crystal	symmetry	functional	volume [Å³/atom]
SrSn3Ti4O12	Amm2	r²SCAN	13.3